Simulation summary

Task: estimate the DFT (LDA) result for the (010) facet of Fe-Co-Ni compound FeCoNi$_3$ (space group Cmcm) (17.3 Å slab).
Answer: net moment 1.24 μB per atom